compound & symmetry & method & lightness (L*) & a* & color parameter b* & CIELAB chroma C* \\
\hline
PdPt$_4$InGe & No. 123 & r2SCAN & 81 & 0.00 & -3 & 3 \\